The Zn–vacancy complex (Zn_Ga–V_O) in InGaZnO4 (indium gallium zinc oxide) [P2/m] (Ga and Zn ordered in rows, charge +1, on the O site with 2 Ga at 1.88 to 2.15 Å and 2 Zn at 1.97 Å) was studied in r²SCAN (remark: such values missed their lab check), where its initial-state chemical shift of the oxygen 1s binding energy for one atom 2.0 Å from the centre of the defect, referenced to the perfect lattice equals 0.67 eV, its initial-state chemical shift of the oxygen 1s binding energy for one atom 2.2 Å from the centre of the defect, referenced to the perfect lattice equals 0.29 eV, its initial-state chemical shift of the O 1s binding energy with respect to the defect-free host, averaged over 2 atoms located 2.5 Å from the center of the defect equals -0.02 eV, its initial-state chemical shift of the oxygen 1s binding energy for one atom 3.1 Å from the centre of the defect, referenced to the perfect lattice equals 1.07 eV, its initial-state chemical shift of the oxygen 1s binding energy for one atom 3.2 Å from the centre of the defect, referenced to the perfect lattice equals 1.07 eV and its initial-state chemical shift of the O 1s binding energy with respect to the defect-free host, averaged over 2 atoms located 3.4 Å from the center of the defect equals 0.59 eV.
Within r²SCAN, a Zn atom (bonded to 4 O; 2.91 Å from the defect) at interstitial H (charge +1; as a hydroxyl; nearest metals Zn at 2.4 Å, In at 2.5 Å, In at 2.8 Å, Ga at 2.9 Å and Zn at 2.9 Å) in amorphous In-Ga-Zn oxide (In:Ga:Zn = 1:3:2) (remark: not checked against measurements; a learned potential made the glass; without the cell's charged background, about 0.2 eV higher per unit of positive charge; with the core hole its sign may differ) is found to have an initial-state contribution to the Zn 1s binding energy shift from the average over Zn atoms in the defect-free film of 0.04 eV and a Zn 1s binding energy shift in the initial-state approximation, relative to the same atom without the defect of 0.04 eV.
a free-standing (-111) film of 3 cation layers cut from monoclinic (P21/c) HfO2 (bare) was studied in HSE06 on r2SCAN+rVV10 geometries (remark: not checked against measurements), where its surface energy σ (mean of both faces) equals 1.13 J m-2, its relative energy ΔE referenced to monoclinic P21/c bulk equals 511.5 meV per cation and its absolute vacuum-level difference between the two surfaces equals 0.00 eV.
Within LC-ωPBE, a N3≡Si• dangling bond near the Si3N4/Al0.25Ga0.75N polar-face interfaces (1.0 Å into the amorphous Si3N4 from interface 2, the N face, (000-1), of Al0.25Ga0.75N against Si3N4, total charge 0, reaction: Si• + H2 → Si-H + H) (remark: one path at one site in one model; not checked against measurements) is found to have a forward barrier height of 0.60 eV.
A substitutional As impurity at the O site (As_O) in β-gallium sesquioxide [C2/m] (charge 0, spin 1/2, on the O site with 3 Ga at a mean 1.91 Å, about Cs symmetry, nucleus: Ga with 3 O at 1.83 to 1.84 Å and 1 As at 2.26 Å, 2.26 Å from the atom with the most spin) was studied in HSE06 (remark: this charge is never the stable one), where its CQ(⁶⁹Ga) equals -6.34 MHz, its EFG asymmetry parameter η equals 0.18, its ∫(ρ↑ − ρ↓) dV over the atom's Voronoi cell equals 0.010 electrons, its PAW-sphere s spin population of the atom equals -0.003 electrons, its l = 1 component of the spin population in the atom's PAW sphere equals -0.001 electrons and its integrated d spin density inside the atomic PAW sphere equals 0.004 electrons.
An O atom (bonded to 2 Ga and 1 Zn; 2.88 Å from the defect) at interstitial H (charge -1; as a hydroxyl; nearest metals Zn at 2.4 Å, Ga at 2.5 Å, Zn at 2.5 Å, Zn at 2.5 Å and Ga at 3.0 Å) in a-Ga-Zn-O (cation ratio Ga:Zn = 1:2) was studied in r²SCAN (remark: not checked against measurements; a learned potential made the glass; metals trap two of the electrons, and in HSE06 such forms are almost never as stable as charge +1; without the cell's charged background, about 0.2 eV higher per unit of positive charge; with the core hole its sign may differ), where its initial-state contribution to the O 1s binding energy shift from the average over O atoms in the defect-free film equals -0.16 eV and its O 1s binding energy shift in the initial-state approximation, relative to the same atom without the defect equals -0.38 eV.
silicon–oxygen bond rupture by F⁻ in water for the Si(OH)3–OAl(OH)2(H2O) cluster representing aluminum silicate (3 further explicit waters, etchant at 1 mol/L, associative path) was studied in ωB97M-V/C-PCM//B3LYP-D4 (remark: this method missed its lab check; includes the metal's uptake of water; the metal may hold too few waters; forms with a further bridge, which can be much lower, were left out), where its ΔG of the reactant complex vs. separated reactants (25 °C) equals -26.6 kJ/mol, its Gibbs free energy of the first transition state (Si-F bond formation) relative to the separated reactants at 25 °C equals 40.7 kJ/mol, its relative Gibbs energy of the intermediate adduct (25 °C, separated reactants taken as zero) equals -11.5 kJ/mol, its ΔG_TS2 relative to the free reactants (Si-O breaking, T = 25 °C) equals -6.0 kJ/mol and its ΔG of the product complex vs. separated reactants (25 °C) equals -26.7 kJ/mol.
the gas-phase dissociative ionization e⁻ + SH(OMe) → S(OMe) + H⁺ + 2 e⁻ was studied in r2SCAN-D4//ωB97X-D3(BJ) (remark: not checked against measurements), where its thermochemical reaction threshold ΔE(0 K) equals 16.74 eV.
A C atom (bonded to N and 2 C; C-N 1.34 Å, C-C 1.38 to 1.50 Å) of gaseous N,N'-dimethyl-2,4-pentanediimine (enamine) (Hnacnac) (isolated molecule) was studied in r2SCAN ΔSCF on r2SCAN+rVV10 geometries, where its C 1s binding energy (referenced to the vacuum level, calibrated to one measured line) equals 291.04 eV, its C 1s core-level shift with respect to C bound to 4 H atoms in gaseous CH4 equals 0.20 eV, its C 1s initial-state shift vs. C bound to 4 H in CH4(g) equals 1.74 eV and its screening term in ΔEB(C 1s) relative to C bound to 4 H in CH4(g) equals -1.54 eV.
Within harmonic transition-state theory on optB88-vdW//rev-vdW-DF2, the reaction MoO2Cl2* + SiH3* → MoO2Cl* + SiH3Cl* on the Si-terminated tetragonal MoSi2(112) surface (remark: the same calculation in rev-vdW-DF2 missed its lab check on barriers; the surface itself rearranges; only an estimate, as no saddle converged) is found to have a log10 of the site-normalized backward rate constant in s⁻¹ at unit coverages, 300 °C of -13.8.
Within r2SCAN ΔSCF, an In atom (with a share of the trapped electrons; neighbours O at 2.12, 2.14, 2.23 and 2.27 Å; nearest metal Zn at 2.65 Å; 2.04 Å from the defect) at an O vacancy holding one H (charge -1; as H on metal; the missing O was bonded to 1 In and 3 Zn; nearest metals Zn at 1.5 Å, Zn at 1.8 Å, In at 2.0 Å, Zn at 2.5 Å and Zn at 3.1 Å) in amorphous In-Zn oxide (In:Zn = 1:3) (remark: not checked against measurements; a learned potential made the glass; it may ionize in a larger cell; metals trap two of the electrons, and in HSE06 such forms are almost never as stable as charge +1; without the cell's charged background, about 0.2 eV higher per unit of positive charge) is found to have an In 3d BE shift vs. mean In BE of the defect-free film of -0.10 eV.
Within r2SCAN with HSE06 band edges, a substitutional Ge impurity at the Si site (Ge_Si) in 4H-carborundum (on the 2b site with 4 C neighbours at a mean 1.89 Å, with the pure elements as reservoirs) (remark: not checked against measurements) is found to have a formation energy for EF in the middle of the band gap of 1.39 eV and an equilibrium charge state for a mid-gap Fermi level of 0.00 e.
Within LAK + Landauer transport, P at the Σ3 (112)[1-10] symmetric tilt grain boundary in fcc Ir (interstitial, 5.52 solute atoms per nm²) (remark: the same calculation in r2SCAN missed its lab check on pure metals' clean boundaries; the solute changed the boundary's structure; may not be converged) is found to have a change in specific resistance relative to the clean grain boundary of 0.124 fΩ m², a resistance–area product (RA) of 0.727 fΩ m², a ⟨R⟩, average electron reflection probability of 58.8 % and a conductance per area from the Landauer formula of 0.8092 ×10¹⁵ S/m².
Within transition-state theory on optB88-vdW//r2SCAN+rVV10, the reaction C4H10O3P* → C4H10O2P* + O* at a full inhibitor layer of butylphosphonic acid (bound by BuPO3H2 → PC4H10O3* + ½ H2; 5.4 per nm²) on pristine Cu(111) (1.48 nm² cell) (remark: r2SCAN+rVV10 missed its lab check on layers' densities and losses; other bonds change too; the products may lie far above their lowest places) is found to have a log10 of the back-reaction rate constant in s⁻¹ at 250 °C of 11.3.
Within transition-state theory on rev-vdW-DF2//r2SCAN+rVV10, the reaction [C4H9S]* + Hf(OtBu)4 → OtBu* + [C4H9S]Hf(OtBu)3 (Hf(OtBu)4 = tetrakis(tert-butoxo)hafnium) at a full inhibitor layer of butanethiol (bound by BuSH → C4H9S* + ½ H2; 5.7 per nm²), less one molecule per cell, on bare Ru(0001) (1.57 nm² cell, gas at 10 Pa) (remark: not checked against measurements; a surface atom is drawn up, over an unknown barrier; an inhibitor lifts off the surface, over an unknown barrier; from a constrained structure, not a true saddle; the final products' energy is unknown; with estimated vibrations) is found to have a lg(r_net / s⁻¹) per site, competing pathways excluded, T = 150 °C of -77.7, a lg(r_net / s⁻¹) per site, competing pathways excluded, T = 250 °C of -63.9 and a lg(r_net / s⁻¹) per site, competing pathways excluded, T = 350 °C of -54.5.
Within r²SCAN, an O atom (bonded to 1 In and 3 Zn; 3.91 Å from the defect) at an O vacancy (charge +2; the missing O was bonded to 2 In and 2 Zn; nearest metals In at 2.2 Å, Zn at 2.3 Å, Zn at 2.4 Å, In at 2.5 Å and In at 3.4 Å) in amorphous In-Ga-Zn-O (In:Ga:Zn = 4:2:3) (remark: not checked against measurements; a learned potential made the glass; without the cell's charged background, about 0.2 eV higher per unit of positive charge; with the core hole its sign may differ) is found to have an initial-state contribution to the O 1s binding energy shift from the average over O atoms in the defect-free film of 0.32 eV and an O 1s binding energy shift in the initial-state approximation, relative to the same atom without the defect of 0.06 eV.
The reaction N-H* + HfCl4 → N-HfCl3* + HCl on AlN(0001) with every outermost Al atom capped, 75% by NH2 and 25% by NH3 (1.00 nm² cell, gas at 10 Pa) was studied in transition-state theory on optB88-vdW//r2SCAN+rVV10 (remark: r2SCAN+rVV10 missed its lab check on sticking probabilities; the polar slab has an unscreened field), where its lg(r_net / s⁻¹) per site, competing pathways excluded, T = 150 °C equals 3.3, its lg(r_net / s⁻¹) per site, competing pathways excluded, T = 250 °C equals 3.8, its lg(r_net / s⁻¹) per site, competing pathways excluded, T = 350 °C equals 3.1 and its lg(r_net / s⁻¹) per site, competing pathways excluded, T = 450 °C equals 2.5.
Within PBEsol ΔSCF on r2SCAN geometries, the C–F complex (C_O–F_O) in monoclinic zirconium(IV) oxide [P21/c] (charge -1, on the O site with 4 Zr at 2.15 to 2.27 Å and the O site with 3 Zr at 2.05 to 2.16 Å, atom: F with 3 Zr at 2.11 to 2.35 Å, 3 O at 2.56 to 2.71 Å and 1 C at 2.61 Å, part of the defect) (remark: such values missed their lab check, which had only other elements) is found to have a F 1s binding energy minus that of fluorine substituting for oxygen in charge state +1 of -0.77 eV.
Within transition-state theory on optB88-vdW//r2SCAN+rVV10, the reaction MoF6 → MoF5* + F* at a full inhibitor layer of pyridine (bound by pyridine → C5H4N* + ½ H2; 4.7 per nm²) on bare W(110) (1.48 nm² cell, gas at 10 Pa) (remark: not checked against measurements; each molecule is taken to wait as the bound ion; from a constrained structure, not a true saddle; other bonds change too; the adsorbed precursor is ionized, so this holds only at about one per cell; the inhibitors move aside, over an unknown barrier; the product can fall back, so it assumes a further step that takes 1 s; the top may be a constrained point on the way into the layer; with estimated vibrations) is found to have a lg(r_net / s⁻¹) per site, competing pathways excluded, T = 250 °C of -12.0, a lg(r_net / s⁻¹) per site, competing pathways excluded, T = 400 °C of -9.6 and a lg(r_net / s⁻¹) per site, competing pathways excluded, T = 550 °C of -8.2.
Within transition-state theory on RPBE//r2SCAN+rVV10, the reaction H* + H* → H2(g) (recombinative desorption) at the two atoms of one dimer (Ge-H and Ge-H) on H-covered Si(001)-2×1, with its top two layers of Ge (2.36 nm² cell) (remark: r2SCAN+rVV10 missed its lab check on barriers; a higher saddle may lie on the way; a lower path may exist; other bonds change too; the surface rearranged as it relaxed) is found to have a decadic logarithm of the kinetic constant for passing over the barrier, k in s⁻¹, at 400 °C of -1.0, a decadic logarithm of the kinetic constant for passing over the barrier, k in s⁻¹, at 600 °C of 2.4, a decadic logarithm of the kinetic constant for passing over the barrier, k in s⁻¹, at 800 °C of 4.5 and a decadic logarithm of the kinetic constant for passing over the barrier, k in s⁻¹, at 1000 °C of 6.0.
ScI* -> Sc* + I* on Al3Sc(111) terminated by both Al and Sc was studied in r2SCAN+rVV10//rev-vdW-DF2 (remark: this method puts whole depositions too far uphill), where its reaction energy relative to isolated adsorbed species, without coadsorbate interactions equals 0.94 eV.
Cu on Ti's site in anatase TiO2 [I41/amd] (charge -2, spin 1/2, about C2v symmetry, nucleus: Ti with 6 O at 1.85 to 2.01 Å, 3.72 Å from the atom with the most spin, mean of 2 alike) was studied in HSE06, where its ∫(ρ↑ − ρ↓) dV over the atom's Voronoi cell equals 0.009 electrons, its l = 1 component of the spin population in the atom's PAW sphere equals 0.001 electrons and its integrated d spin density inside the atomic PAW sphere equals 0.009 electrons.
The reaction O-[C4H12NSi]* + MoO2Br2 → O-MoOBr2(O[C4H12NSi])* at a full inhibitor layer of bis(dimethylamino)dimethylsilane (bound by SiMe2(NMe2)2 + H* → SiC4H12N* + C2H7N; 1.8 per nm²), less one molecule per cell, on amorphous Al2O3 with 7.2×10¹⁴ OH/cm² (1.11 nm² cell) was studied in optB88-vdW//r2SCAN+rVV10 (remark: not checked against measurements; an unconfirmed saddle; one patch of a glass that a learned potential made; other bonds change too; the slab has a lower form), where its ETS relative to the separated reactants equals -0.12 eV and its activation energy Ea referenced to the adsorbed state equals 1.36 eV.
Within B2GP-PLYP-D3(BJ)//ωB97X-D3(BJ), the gas-phase DEA reaction SiClBr3 + e⁻ → SiBr3⁻ + Cl (remark: not checked against measurements) is found to have a thermochemical reaction threshold ΔE(0 K) of 1.37 eV.
Within RPBE, the bcc Mo(110) / 15.5 O atoms per nm² / fcc Cu(111) junction (listed from the bottom up, matched at 11:14 surface cells, strained by up to 1.7%, each crystal's close-packed rows turned from the last one's by 4°) (remark: the same calculation in r2SCAN missed its lab check; an idealized interface; the parted faces rebuild) is found to have a W_sep at the weakest cut of 0.45 J m-2.
Within r²SCAN, SiGe (F-43m) with B on 3.12% of the Si sites (7.3×10²⁰ cm⁻³) (ordered alloy, periodic array of neutral dopants, at the undoped r2SCAN lattice) (remark: not checked against measurements) is found to have a spin–orbit coupling (SOC) contribution to the depth of EF below the valence band top for the pure host with rigid bands at the same hole density of 0.055 eV.
Within rev-vdW-DF2, a 4-layer stack of InSe in AbbA CaaC AbbA BccB stacking (sites lettered from the bottom, anions in capitals) (remark: not checked against measurements) is found to have a valence band maximum with respect to the top-surface vacuum level of -5.634 eV and a CBM vs. vacuum (top surface) of -5.034 eV.
Within LDA, a coherent rutile TiO2/GeO2 multilayer with periodic (110) stacking (3 and 1 cation planes in turn, stress-free) (remark: not checked against measurements) is found to have an E_form from 0.75 rutile-type TiO2 + 0.25 rutile-type GeO2 of 18.5 meV per formula unit.
An interstitial Ta atom (Ta_i) in Si (elemental silicon) (net spin 2 μB at charge +1 and 1 μB at charge 0) was studied in HISS + one-dimensional multiphonon theory with HSE06 coupling (remark: the spin is unsure; from an extrapolated curve; other routes probably dominate; such values missed their lab check badly, and real capture can be far faster), where its direct MPE electron capture cross section at 300 K (initial charge +1) equals 3.1e-19 cm².
Within rev-vdW-DF2, SiI2CH2CHCH2* -> SiICH2CHCH2* + I* on RhSi(011) with the MnP structure, Si-terminated, in the b < a < c setting (remark: not checked against measurements) is found to have a reaction energy relative to isolated adsorbed species, without coadsorbate interactions of -0.40 eV.
an O vacancy holding two H in amorphous In-Ga oxide (In:Ga = 3:1) (mean over sites) was studied in DD-PBE0 (remark: a learned potential made the glass; not checked against measurements), where its Ec − ε(0/2+) equals -0.66 eV and its EC − ε(+2/0) after any downhill hop in each charge state equals -0.54 eV.
the gas-phase dissociation Fe(CO)3(CNMe) → Fe(CO)3 + CNMe (CNMe: methyl isocyanide) was studied in r2SCAN-D4//ωB97X-D3(BJ) (remark: not checked against measurements; a ground state's spin is unsure), where its bond cleavage energy at 0 K equals 1.84 eV.